[r2SCAN meta-GGA] Hf-Cu-Sn compound Hf5CuSn3 in P63/mcm: density = 11.89 g/cm³, energy above competing phases = -20 meV/atom, cohesive energy = 5.47 eV/atom, states at Fermi level = 0.76 per eV per atom